DFT results

With SevenNet-l3i5 (machine-learned potential), we obtain for NaScPd6O8 [Pm-3] a volume of 12.1 Å3/atom.
Calculations on CdZnSSe [P3m1] with PBEsol+D3(BJ) yield a CBM effective mass of 0.10 m_e.
Calculations on La1 O6 Sr3 V1 [#15] with PBE+U yield a largest atomic spin magnetic moment of 1.830 μB.
Calculations on Mo1 N2 W1 [#194] with DFT (PBE) yield a density of states within about 0.2 eV of the Fermi energy of 0.357 states/eV per atom.
Calculations on Mg1 O4 Zn3 [#156] with MACE-MPA-0 (machine-learned potential) yield a formation energy of -1.87 eV atom⁻¹.
With DFT (PBE), we obtain for Al1 Ga1 Se3 [#161] (remark: without LO-TO splitting) a top zone-centre optical mode of 296 cm⁻¹.
With vdW-DF-cx, we obtain for Li2 O6 Sb1 Ta1 [#146] (at p = 6 GPa) a volume of 10.3 Å3/atom.
Calculations on Al2 Ga1 N4 Sc1 [#111] with DFT-LDA yield a CBM effective mass of 0.90 m_e.
With DFT (PBE), we obtain for Mo1 Ru3 [#187] a volume of 14.2 Å3/atom.
As measured, Fe3Si (Fm-3m) has a band gap of 0 eV (metallic, no gap). Calculations on D03 triiron silicide with WC yield a computed band gap of 0.00 eV.
Calculations on C2 Si1 Ta1 [#156] with DFT (PBEsol) yield a density of states within about 0.4 eV of the Fermi energy of 0.338 states/eV per atom.
With DFT (PBEsol), we obtain for Sn4SeTe3 [P4/mmm] (-4.5% biaxial strain in the (001) plane, other dimensions held) an average distance from each atom to its closest neighbor of 2.964 angstrom, a shortest Te nearest-neighbour distance of 2.962 angstrom and a longest Te bond length in the first coordination shell of 3.238 angstrom.
Calculations on Mg2ZnO3 [I4/mmm] (+0.75% biaxial strain in the (001) plane) with DFT (PBE) yield a volume of 9.9 Å3/atom.
With DFT (PBEsol), we obtain for C2 Si1 Sn1 [#186] a computed band gap of 1.03 eV.
Calculations on Ag3 O6 Sb1 V2 [#12] with PBE+U yield a volume of 14.8 Å3/atom.
In experiments on Bi (phase not stated), the band gap is 0.8 eV (monolayer, planar honeycomb bonded to SiC(0001), topologically nontrivial gap). Calculations on bismuth [#225] with PBE+rVV10L yield a computed band gap of 0.00 eV.
Calculations on defect chalcopyrite mercury gallium selenide (-3% isotropic strain within the (110) plane) with PET-MAD-S 1.6 (machine-learned potential) yield a total energy per atom referenced to zero strain of 11.61 meV atom⁻¹ and a ⟨σ∥⟩ (tension positive) of -2.440 GPa.
With AM05, we obtain for Sr2ZrHfO6 [Amm2] (at 4 GPa) a volume of 13.7 Å3/atom.
Calculations on Fe1 In1 Ni1 O4 [#160] with MACE-MPA-0 (machine-learned potential) (remark: without LO-TO splitting) yield a top zone-centre optical mode of 524 cm⁻¹.
As measured, unstrained SiO2 (cristobalite, P41212) has a static permittivity of 3.81 (ceramic, microwave frequency). With DFT (PBEsol), we obtain for α-cristobalite silica [#92] (-1.5% isotropic strain within the (001) plane) a static εr of 4.1.
With DFT (r2SCAN), we obtain for Al4 Ga3 In1 N8 [#8] (uniaxial strain ∥ [001]: +1.5%) a harmonic mean of the directional hole effective masses of 0.816 m_e, a total energy per atom referenced to zero strain of 2.270 meV atom⁻¹ and a uniaxial tensile stress (negative in compression) of 4.412 GPa.
Calculations on Cr1 Mn1 Se1 Te1 [#156] with PW91 (remark: doubtful: it includes the strain energy of another functional's geometry) yield a formation energy of 0.12 eV atom⁻¹.
With DFT (PBEsol), we obtain for scheelite strontium tungstate [#88] (at p = 6 GPa) a volume of 13.5 Å3/atom.
Calculations on Nb3 O8 Ti1 [#10] with DFT (PBEsol) yield a shortest Nb nearest-neighbour distance of 2.007 angstrom and a longest Nb bond length in the first coordination shell of 2.061 angstrom.